Computed values

ωB97M-V//ωB97X-D3(BJ) predicts that the gas-phase dissociation GeMe3(NMe2) → GeMe3 + NMe2 (remark: not checked against measurements) has a dissociation energy at 0 K of 3.23 eV.
ωB97X-D3(BJ) gives gaseous PtBr4⁻ (doublet, anion of: platinum tetrabromide) an energy of zero-point vibrations of 0.088 eV, a lowest harmonic vibrational frequency of 13 cm^-1 and a maximum harmonic vibrational wavenumber of 278 cm^-1.
ωB97M-V//PBE0-D3(BJ) predicts that gaseous SiMe has a ground-state 2S+1 of 2.
HSE06 on r2SCAN geometries predicts that rhombohedral InGaZnO4 (R3m) with Se substituting for 2.78% of the O (1.4×10²¹ dopants per cm³) (crystal with Ga and Zn in separate layers, periodic array of neutral dopants, site beside 1 Ga and 3 Zn, at the undoped r2SCAN lattice, site symmetry m, no spin-orbit coupling) (remark: not checked against measurements; another form is close in energy, and other methods may prefer it) has a CBM shift upon doping, with host-core alignment of 0.071 eV, a CBM spectral weight of 97 % and a Se-projected weight of the conduction-band edge of 1.4 %.